DFT results

formula & symmetry & theory & modulus of rigidity (Hill average) [GPa] & Young's modulus (Voigt–Reuss–Hill average) [GPa] & elastic tensor component C$_{11}$ [GPa] & elastic tensor component C$_{12}$ [GPa] & elastic tensor component C$_{13}$ [GPa] & elastic tensor component C$_{33}$ [GPa] \\
\hline
Fe$_{2}$CoNi$_{9}$ & P4/mmm & MEAM (force field) & 92.83 & 239.1 & 277.1 & 143.6 & 142.8 & 279.2 \\
Sc$_{2}$TiNbGe$_{2}$ & P-4m2 & PET-OMAD-S (machine-learned potential) & 41.91 & 109.9 & 121.2 & 99.11 & 59.65 & 198.8 \\